DFT results

At the r2SCAN level, OsFrF₆ in R3̄m, rhombohedral shows a lowest optical phonon at the zone centre (negative if imaginary) of -36.52 cm⁻¹.
At the SevenNet-l3i5 (machine-learned potential) level, MnP in Cmcm, orthorhombic (remark: doubtful: it relaxed to a cell whose proportions differ from the given one's by over 8%) shows a lowest optical phonon at the zone centre (negative if imaginary) of 157.4 cm⁻¹.
According to PBEsol, Al₂AgO₃Br in Cm, monoclinic (lattice fixed to that of AgAl₂O₃I) has a lowest optical phonon at the zone centre (negative if imaginary) of 24.51 cm⁻¹.
According to r2SCAN, CdCu₂SiSe₄ in Pmn2₁, orthorhombic ([100], [001] shear strain component = +4.5%) has a lowest optical phonon at the zone centre (negative if imaginary) of 40.72 cm⁻¹.
At the PBEsol level, Hg3ZnS4 in R3m shows a lowest optical phonon at the zone centre (negative if imaginary) of 21.80 cm⁻¹.
At the r2SCAN level, GaZr₂P in R3̄m, rhombohedral shows a lowest optical phonon at the zone centre (negative if imaginary) of 154.4 cm⁻¹.
At the MACE-MPA-0 (machine-learned potential) level, Pb₃V₂NbMg₆ in C2/m, monoclinic (lattice fixed to that of Mg₆Ti₂NbPb₃) shows a lowest optical phonon at the zone centre (negative if imaginary) of 45.49 cm⁻¹.
According to r2SCAN, CoMgGe in P4/nmm, tetragonal ((001) plane strained biaxially by +0.75%) has a lowest optical phonon at the zone centre (negative if imaginary) of 146.4 cm⁻¹.